| crystal | space group | system | theory | remark | result | lab value |
|---|---|---|---|---|---|---|
| CsRb$_{3}$C$_{4}$N$_{4}$ | No. 42 | - | DFT (r2SCAN) | doubtful | average electron effective mass 1.18 mₑ | - |
| MnZn$_{2}$CoSe$_{4}$ | No. 111 | uniaxial strain ∥ [001]: +1.5% | PBEsol+DMFT | - | maximum dynamically screened moment of a d shell in the paramagnetic state 4.688 μB; max. d-shell μ$_{inst}$ 4.720 μB | - |
| Ti$_{2}$N$_{2}$O | No. 139 | at the lattice parameters of Hf$_{2}$N$_{2}$O | DFT (PBEsol) | without LO-TO splitting | highest phonon wavenumber at q = 0 (without LO–TO splitting) 495 cm⁻¹ | - |
| Ca$_{2}$SiO$_{4}$ | No. 15 | - | MACE-MPA-0 (machine-learned potential) | - | formation enthalpy -3.17 eV/atom | Ca2SiO4 (β, P21/c): formation enthalpy = -2307.5 kJ/mol |
| D019 Fe$_{3}$Ga | - | - | PBEsol+DMFT | - | maximum dynamically screened moment of a d shell in the paramagnetic state 1.464 μB; max. d-shell μ$_{inst}$ 2.184 μB; quasiparticle mass enhancement 1/Z 3.844 | - |
| La2IrNi | R3m | - | rVV10 | without LO-TO splitting | highest phonon wavenumber at q = 0 (without LO–TO splitting) 249 cm⁻¹ | - |
| AgHg$_{2}$ScSe$_{4}$ | No. 121 | at the lattice parameters of AgHg$_{2}$AlSe$_{4}$ | GW (G0W0 from HSE06) | - | calculated band-gap energy 1.74 eV | - |
| Cs2BaPtO4 | I-4m2, #119 | - | hybrid DFT (HSE06) | doubtful | calculated band-gap energy 0.50 eV | - |
| Cu$_{2}$GaSbSe$_{4}$ | No. 121 | - | DFT (LDA) | - | average volume per atom 23.1 Å³ per atom | - |
| AuCu$_{2}$In | No. 123 | - | DFT (r2SCAN) | - | electronic DOS in a window of about ±0.2 eV centered on the Fermi energy 0.266 states/eV per atom; free-carrier plasma energy averaged over all directions 8.677 eV; ab-plane unscreened plasma frequency 8.701 eV; Drude plasma energy ħω_p along the c axis 8.627 eV; product of resistivity and electron mean free path, averaged over directions 8.448 10⁻¹⁶ Ω m²; ab-plane ρ × λ 8.523 10⁻¹⁶ Ω m² | - |
| CdI2-type NiO$_{2}$ | - | sheared by +4.5% between the [11$\bar{2}$0] and [0001] axes | HSE06+D3 | - | calculated E$_{g}$^dir 2.815 eV; strain energy E$_{s}$ 0.344 meV per atom; shear stress component 0.252 GPa | - |
| Cd$_{3}$Ga$_{3}$Sb$_{3}$Se$_{2}$S | No. 8 | - | MACE-MPA-0 (machine-learned potential) | - | formation enthalpy -0.39 eV/atom | - |
| NbGe$_{2}$ | No. 180 | - | DFT (PBEsol) | without LO-TO splitting | highest phonon wavenumber at q = 0 (without LO–TO splitting) 265 cm⁻¹ | - |
| Pb$_{3}$SeTe$_{2}$ | No. 71 | at the lattice parameters of Ba$_{3}$SeTe$_{2}$ | hybrid DFT (HSE06) | - | wavenumber of the lowest-lying optical phonon at the Brillouin zone centre (negative if imaginary) -84.61 cm⁻¹ | - |
| SrMoIr | No. 129 | - | PET-OMAD-S (machine-learned potential) | - | wavenumber of the lowest-lying optical phonon at the Brillouin zone centre (negative if imaginary) 87.45 cm⁻¹ | - |
| Ba$_{2}$SrMgO | No. 123 | - | vdW-DF | doubtful: the cell and its end members may not have kept one structure | formation energy referenced to the Pm$\bar{3}$m phases of Ba$_{3}$MgO and Sr$_{3}$MgO -9.987 meV per atom | - |